First-principles data

Within PET-OMat-S (machine-learned potential), orthorhombic CuPtMo2 in Pmm2 is found to have a ΔHf of -0.05 eV/atom.

cubic AlSc3N4 in Pm-3m (+4.5% biaxial strain in the (001) plane, other dimensions held) was studied in HSE12s, where its calculated direct band gap equals 1.689 eV.

Within MACE-MPA-0 (machine-learned potential), orthorhombic CaB2C2 in Pnnm is found to have a softest optical mode frequency at q = 0 (negative if unstable) of 117.8 1/cm.

HfZr3Ag8 in Immm was studied in r2SCAN meta-GGA, where its V/N equals 18.7 Å³/atom.